Calculated properties

r2SCAN+rVV10 predicts that ordered Hf0.5Zr0.5I2 in Pmn21, no. 31 has a magnetic moment per atom of 0.00 μB/atom.